Crystal  Symmetry  Functional  Result  experiment
KMg4Sb3  P4/mmm, tetragonal  r2SCAN+rVV10 shifted to the HSE06 gap  ordinary refractive index at 589 nm 3.38; refractive index at 589 nm for light polarized along c 3.62  -
HTB-FeF3  -  r2SCAN+U shifted to the HSE06 gap  refractive index for 589 nm light polarised parallel to the a-axis 1.53; refractive index n along [010] at λ = 589 nm 1.52; refractive index at 589 nm for light polarized along c 1.54  FeF3 (R-3c): refractive index 1.541 (at 589 nm, in the basal plane), refractive index 1.552 (at 589 nm, along c)
ilmenite-type ZnSiO3  R-3  r2SCAN shifted to the HSE06 gap  ordinary refractive index at 589 nm 1.82; refractive index at 589 nm for light polarized along c 1.85  ZnSiO3 (amorphous): refractive index 1.65 (at 589 nm)
Ho2(C2O4)(HPO3)2·4H2O  P-1, triclinic  r2SCAN shifted to the HSE06 gap  index of refraction at 589 nm along a principal axis tilted 46° from b 1.56; index of refraction at 589 nm along a principal axis tilted 44° from b 1.62; refractive index at 589 nm at 34° to the c axis 1.67  -
In3SbTe6  P21/m  r2SCAN shifted to the HSE06 gap+SOC  refractive index n along [010] at λ = 589 nm 3.72; 589 nm refractive index along an indicatrix axis inclined at 25° to a 4.14; refractive index at 589 nm at 51° to the c axis 4.19  -
CdI2-type VI2  -  r2SCAN+U+rVV10 shifted to the HSE06 gap  ordinary refractive index at 589 nm 2.25; refractive index at 589 nm for light polarized along c 2.16  -
Cs2CuNbS4  Fddd, orthorhombic  r2SCAN+rVV10 shifted to the HSE06 gap  refractive index for 589 nm light polarised parallel to the a-axis 2.48; refractive index n along [010] at λ = 589 nm 2.25; refractive index at 589 nm for light polarized along c 2.20  -
Ba4N2IBr  R-3m  r2SCAN+rVV10 shifted to the HSE06 gap  ordinary refractive index at 589 nm 2.44; refractive index at 589 nm for light polarized along c 2.46  -
MgO  Ibam, orthorhombic  r2SCAN shifted to the HSE06 gap  refractive index for 589 nm light polarised parallel to the a-axis 1.66; refractive index n along [010] at λ = 589 nm 1.65; refractive index at 589 nm for light polarized along c 1.64  MgO (Fm-3m): refractive index 1.73 (at 589 nm), refractive index 1.715 (at 1529.52 nm, 296.45 K)
TlScSnF6  P3  r2SCAN shifted to the HSE06 gap  ordinary refractive index at 589 nm 1.75; refractive index at 589 nm for light polarized along c 1.69  -
C22H24N2NiO8  P-1  r2SCAN+rVV10 shifted to the HSE06 gap  index of refraction at 589 nm along a principal axis tilted 25° from b 1.60; 589 nm refractive index along an indicatrix axis inclined at 33° to a 1.87; refractive index at 589 nm at 43° to the c axis 2.35  -
C10H28Co2N2O18  P-1, triclinic  r2SCAN+U+rVV10 shifted to the HSE06 gap  refractive index at 589 nm at 32° to the c axis 1.57; index of refraction at 589 nm along a principal axis tilted 41° from b 1.62; 589 nm refractive index along an indicatrix axis inclined at 29° to a 1.70  -
CuRhF6  R-3, rhombohedral  r2SCAN shifted to the HSE06 gap  ordinary refractive index at 589 nm 0.22; refractive index at 589 nm for light polarized along c 0.13  -
RbTlAg2Cl4  I222, orthorhombic  r2SCAN+rVV10 shifted to the HSE06 gap  refractive index for 589 nm light polarised parallel to the a-axis 2.02; refractive index n along [010] at λ = 589 nm 2.02; refractive index at 589 nm for light polarized along c 1.95  -
Pb(BF4)Br  C2/m, monoclinic  r2SCAN shifted to the HSE06 gap+SOC  refractive index n along [010] at λ = 589 nm 1.62; refractive index at 589 nm at 30° to the c axis 1.85; 589 nm refractive index along an indicatrix axis inclined at 48° to a 1.89  -
FeP4  C2/c  r2SCAN shifted to the HSE06 gap  refractive index n along [010] at λ = 589 nm 4.43; 589 nm refractive index along an indicatrix axis inclined at 3° to a 4.45; refractive index n for 589 nm light polarised almost normal to the a–b plane 4.72  -
RbPt2O3  R-3m, rhombohedral  r2SCAN shifted to the HSE06 gap+SOC  ordinary refractive index at 589 nm 2.63; refractive index at 589 nm for light polarized along c 2.02  -
SmHS  P-6m2  r2SCAN shifted to the HSE06 gap  ordinary refractive index at 589 nm 2.78; refractive index at 589 nm for light polarized along c 2.71  -
Sb6O13  P21/m, monoclinic  r2SCAN shifted to the HSE06 gap  589 nm refractive index along an indicatrix axis inclined at 18° to a 2.04; refractive index at 589 nm at 17° to the c axis 2.08; refractive index n along [010] at λ = 589 nm 2.10  -
CdGe2Br6  C2/m, monoclinic  r2SCAN+rVV10 shifted to the HSE06 gap  589 nm refractive index along an indicatrix axis inclined at 31° to a 2.37; refractive index at 589 nm at 45° to the c axis 2.46; refractive index n along [010] at λ = 589 nm 2.46  -
Mg2NiF6  P42/mnm, tetragonal  r2SCAN+U shifted to the HSE06 gap  ordinary refractive index at 589 nm 1.44; refractive index at 589 nm for light polarized along c 1.46  -
xenotime-type LuPO4  -  r2SCAN shifted to the HSE06 gap  ordinary refractive index at 589 nm 1.75; refractive index at 589 nm for light polarized along c 1.82  refractive index 1.675 (at 589 nm, in the basal plane), refractive index 1.855 (at 589 nm, along c)
KCrSe2  R-3m, rhombohedral  r2SCAN shifted to the HSE06 gap  ordinary refractive index at 589 nm 3.41; refractive index at 589 nm for light polarized along c 2.79  -
C8H9I3O2Te  P-1, triclinic  r2SCAN+rVV10 shifted to the HSE06 gap  589 nm refractive index along an indicatrix axis inclined at 28° to a 2.01; refractive index at 589 nm normal to the ac plane 2.64; refractive index at 589 nm at 16° to the c axis 3.38  -